{"formula": "reaction cyclo[C(CH)CCCHCH]* → cyclo[CCCCHCH]* + CH* on Al-terminated D023-ZrAl3(110)", "xc": "harmonic transition-state theory on optB88-vdW//rev-vdW-DF2", "remark": "the same calculation in rev-vdW-DF2 missed its lab check on barriers", "log10 of the forward rate constant in s⁻¹ at 200 °C": -3.7, "log10 of the forward rate constant in s⁻¹ at 300 °C": -0.7, "log10 of the forward rate constant in s⁻¹ at 400 °C": 1.4, "log10 kb (s⁻¹ per site, unit coverages) at 300 °C": 2.2}